First-principles data

Compound; Space group; Theory; Remark; Result
Ni7PdSi8; P-1; DFT (r2SCAN); -; "C24 -0.5 GPa; C25 0.2 GPa; C26 4.6 GPa; C34 -0.4 GPa; C35 -0.1 GPa; C36 9.9 GPa"
MgSn(BO3)2; R-3; DFT (r2SCAN); -; C15 8.1 GPa
ordered Zr0.75Ti0.25Zn2; R3m; DFT (r2SCAN); -; "C11 212 GPa; C12 67.4 GPa; C13 64.2 GPa; C33 214 GPa; C44 71.0 GPa; C14 -2.8 GPa"
Cu(O2)F; Pmn21; DFT (r2SCAN); -; "C11 130 GPa; C12 69.6 GPa; C13 69.5 GPa; C22 186 GPa; C23 73.1 GPa; C33 115 GPa"
MgIrCuZn; Pmmm; DFT (r2SCAN); -; "C44 93.9 GPa; C55 87.2 GPa; C66 107 GPa"
Ba8In2Si; C2/m; DFT (r2SCAN); -; "C44 12.9 GPa; C55 7.0 GPa; C66 12.0 GPa; C15 -4.4 GPa; C25 -0.1 GPa; C35 -1.1 GPa"
Sr3P2S8; R-3c; r²SCAN+rVV10; -; "C11 45.2 GPa; C12 22.0 GPa; C13 22.4 GPa; C33 65.4 GPa; C44 6.9 GPa; C14 1.4 GPa"
Sr2Ag4Al3; Fmmm; DFT (r2SCAN); elastically unstable; "C11 109 GPa; C12 36.3 GPa; C13 35.6 GPa; C22 82.7 GPa; C23 35.6 GPa; C33 114 GPa"